Calculated properties

EAM (force field) run on TaCu₂Al (#194) finished: lowest optical phonon at the zone centre (negative if imaginary) = 70.29 cm⁻¹
MACE-MPA-0 (machine-learned potential) run on BaLu₂O₄ (#227) finished: lowest optical phonon at the zone centre (negative if imaginary) = 78.96 cm⁻¹